r²SCAN+rVV10 predicts that the reaction O-H* + Ge(OMe)4 → O-Ge(OMe)3* + MeOH (first ligand exchange) on α-cristobalite SiO2(101) slab with 4.9 single Si–OH groups per square nanometer of surface (lateral cell size 1.63 nm²) has a zero-point correction to the activation barrier (from the adsorbed state) of -0.07 eV, a zero-point correction to the transition-state energy (relative to the separated reactants) of -0.06 eV, a zero-point correction to the adsorption energy before reaction of 0.01 eV and a zero-point correction to the reaction energy (from the separated reactants to the separated products) of -0.01 eV.

r²SCAN+rVV10 gives the etch step H2O2(g) → H2O (near the surface, with no covalent bond to it) + O (on its neighbour Si and a further Si), with the surface's Si-Si parted (the first reaction of H2O2 near the Ge-Si back bond of (*Si)2(*SiH)GeH) on Si0.5Ge0.5(100) 2×1 with a single H bonded to each dimer atom (near the site: one Si atom starts bonded to Si at 2.35, Ge at 2.38, Ge at 2.40, Ge at 2.41 Å, 1.22 nm² cell) (remark: one random arrangement of the alloy) a zero-point correction to the activation barrier (from the adsorbed state) of -0.06 eV, a zero-point correction to the transition-state energy (relative to the separated reactants) of -0.03 eV, a zero-point correction to the adsorption energy before reaction of 0.03 eV and a zero-point correction to the reaction energy (from the separated reactants to the product) of 0.05 eV.